DFT results

corundum-type Mg₄Ta₂O₉
functional: r2SCAN
κ_L along the highest-κ direction at 300 K (r2SCAN, BTE): 8.43 W/mK

NOF₃ in Pa3̄, no. 205
functional: HSE06
calculated direct gap E_g^dir: 7.63 eV

NaLaIn₄I₈ in I4̄, no. 82
functional: r2SCAN
calculated density: 4.88 g/cm^3
E_hull (compound itself excluded from the hull): 36 meV atom⁻¹
atomization energy per atom: 2.76 eV atom⁻¹

MnPtO₄ in P2₁/c, no. 14
functional: r2SCAN+U
net magnetization: 0.00 Bohr magnetons per atom